Calculated properties

| Crystal | Symmetry | Theory | E$_{mix}$ (ref. ZrCl$_{4}$ and TiCl$_{4}$, both P2/c) [meV atom⁻¹] |
|---|---|---|---|
| ordered Zr$_{0.5}$Ti$_{0.5}$Cl$_{4}$ | P2, No. 3 | PBE+D3(BJ) | 1.746 |